compound, space group, case, theory, remark, result
ordered TaW0.5Mo0.5, F-43m, "Mo-site Ag (AgMo), 1 in 8", HSE, doubtful, energy of substitution 2.37 eV
Na2FrSbS4, I-42m, -, r²SCAN, -, lattice parameter along the a axis 7.376 Å; unit-cell parameter c 9.082 Å